DFT results

crystal	symmetry	method	result
MgCoP	Pnma, No. 62	r2SCAN meta-GGA	average Bader volume per Mg atom 5.2 Å^3; average Bader volume per Co atom 13.4 Å^3; average Bader volume per P atom 20.3 Å^3
Y₂NiRh₃As₄	P4̄m2, No. 115	r2SCAN meta-GGA	average Bader volume per Y atom 15.5 Å^3; average Bader volume per Ni atom 13.8 Å^3; average Bader volume per Rh atom 18.8 Å^3; average Bader volume per As atom 18.2 Å^3
Mg₁₆InAl₁₂	Cm, No. 8	r2SCAN meta-GGA	average Bader volume per Mg atom 8.2 Å^3; average Bader volume per In atom 35.0 Å^3; average Bader volume per Al atom 33.9 Å^3
Ti6MnFe5	Cmmm	r2SCAN meta-GGA	average Bader volume per Ti atom 9.5 Å^3; average Bader volume per Mn atom 15.4 Å^3; average Bader volume per Fe atom 16.1 Å^3
K₂SeBr₆	Fm3̄m, No. 225	r²SCAN+rVV10	average Bader volume per K atom 23.1 Å^3; average Bader volume per Se atom 15.4 Å^3; average Bader volume per Br atom 36.0 Å^3
Sn₆Te₅S	C2/m, No. 12	r²SCAN+rVV10	average Bader volume per Sn atom 25.2 Å^3; average Bader volume per Te atom 37.0 Å^3; average Bader volume per S atom 28.2 Å^3
BaTbMn₂O₅	P4/nmm, No. 129	r²SCAN+U	average Bader volume per Ba atom 22.3 Å^3; average Bader volume per Tb atom 13.4 Å^3; average Bader volume per Mn atom 9.4 Å^3; average Bader volume per O atom 12.7 Å^3
BeNiGe₂O₆	C2/c, No. 15	r²SCAN+U	average Bader volume per Be atom 1.5 Å^3; average Bader volume per Ni atom 9.5 Å^3; average Bader volume per Ge atom 7.5 Å^3; average Bader volume per O atom 13.7 Å^3